DFT results

compound & space group & case & functional & remark & result & lab value \\
\hline
RhRu7 & Fm-3m & - & DFT (PBEsol) & doubtful & DOS within ~0.2 eV of EF 0.995 states/eV per atom & - \\
Ge4ScTiZr4 & P4/m & - & LDA (VWN) & - & DOS within ~0.2 eV of EF 0.994 states/eV per atom & - \\
Pd7PbP2 & I4/mmm & - & HSE06 hybrid DFT & doubtful & DOS within ~0.2 eV of EF 0.290 states/eV per atom & - \\
SrAu5 & P6/mmm & - & r2SCAN meta-GGA & doubtful & DOS within ~0.2 eV of EF 0.384 states/eV per atom & - \\
Al4GaSiY2 & Amm2 & - & DFT-LDA & - & DOS within ~0.2 eV of EF 0.252 states/eV per atom & - \\
AuCuNiSr & Pm & - & DFT-LDA & - & DOS within ~0.2 eV of EF 0.476 states/eV per atom & - \\
tungsten hemiboride & I4/mcm & +3.6% shear strain between [001] and [100] & r2SCAN+SOC & - & DOS within ~0.2 eV of EF 0.502 states/eV per atom & - \\
TaCo & P4/mmm & on the lattice of TaPd & HSE12s & - & DOS within ~0.2 eV of EF 0.633 states/eV per atom; spin polarization near the Fermi level 14.03 %; c11 285.5 GPa; c12 112.9 GPa; c13 97.76 GPa; c33 -71.30 GPa & - \\
Ir4MgSc & F-43m & on the lattice of MgYIr4 & PBEsol+SOC & - & DOS within ~0.2 eV of EF 0.954 states/eV per atom & - \\
corundum-type vanadium trioxide & - & - & optB88-vdW & - & DOS within ~0.2 eV of EF 0.892 states/eV per atom; spin polarization near the Fermi level 73.29 %; largest on-site spin moment 1.825 μ_B & ordered moment = 1.2 μB (for V) \\
Ag8HfZr & C2/m & - & r2SCAN meta-GGA & - & DOS within ~0.2 eV of EF 0.421 states/eV per atom & - \\
BiGeScSe2Y3 & Pm & - & DFT-LDA & - & DOS within ~0.2 eV of EF 0.298 states/eV per atom & - \\
molybdenum(IV) sulfide & R-3m & - & rev-vdW-DF2 & - & DOS within ~0.2 eV of EF 0.432 states/eV per atom; average Fermi velocity 3.741 10⁵ m/s & - \\
Ag2Al3 & P-3m1 & - & WC & - & DOS within ~0.2 eV of EF 0.327 states/eV per atom & - \\
yttrium disilicide & C2/m & - & DFT (PBEsol) & - & DOS within ~0.2 eV of EF 0.221 states/eV per atom; Hill-averaged shear modulus GH 59.27 GPa; Young's modulus (Voigt–Reuss–Hill average) 147.3 GPa; energy relative to the I41/amd phase -17.35 meV/atom; Voigt-Reuss-Hill Poisson ratio ν_VRH 0.243; longitudinal sound velocity vl (polycrystalline) 6.459 km/s & - \\
Cu2Ge2PBi3 & C2 & - & DFT (PBEsol) & - & DOS within ~0.2 eV of EF 0.221 states/eV per atom & - \\